substitutional Al on the Ni site at the Σ3 (111)[1-10] symmetric tilt grain boundary of CsCl-type NiAl, one antisite per 0.57 nm² of boundary area by RPBE (remark: not checked against measurements) -> E_seg at the most stable segregation site, relative to a substitutional site in bulk NiAl (negative if bound) -0.69 eV
an isolated pair of neutral V and Bi atoms, lowest electronic state found, relative to the separate atoms by scalar-relativistic ωB97M-V (remark: not checked against measurements) -> interaction energy ΔE_int at 0.7 Å 791.2 eV, interaction energy ΔE_int at 0.8 Å 477.1 eV, interaction energy ΔE_int at 0.9 Å 302.5 eV
shorted metal-ferroelectric-metal structure of Pca2_1 Hf0.5Zr0.5O2(111) with Ti(0001) as top and bottom electrodes, 6 cation planes thick, ordered alloy, hcp Ti strained to fit the film, abrupt single-domain model, polarization counted from cubic fluorite, at the interface that the polarization points toward by r2SCAN+rVV10 (remark: not checked against measurements; the electrode is strained by up to 7.9%; an electrode reconstructed) -> Hf(film)–Ti(electrode) contacts per unit interface area 17.7 per nm², smallest interatomic separation between film-side Hf and electrode-side Ti 2.85 Å, mean interfacial bond length between film Hf and electrode Ti 3.32 Å
zircon-type ZrSiO4, Va(O) defect, charge -1, spin 1/2, about Cs symmetry, nucleus: O with 1 Si at 1.61 Å and 2 Zr at 2.20 to 2.21 Å, 2.21 Å from the atom with the most spin, mean of 2 alike by r2SCAN on HSE06 geometries (remark: the sign means little, as η is near 1) -> ¹⁷O quadrupole coupling constant -2.62 MHz